Simulation summary

Formula; Case; Theory; Remark; Segregation energy relative to the equivalent site in bulk TiSi2 (negative if bound), most stable site [eV]
substitutional Si (on Ti) at the (011) twin interface in Strukturbericht C54 TiSi2; 0.88 solute atoms per nm², with a the shortest axis and c the longest; RPBE; not checked against measurements; -0.79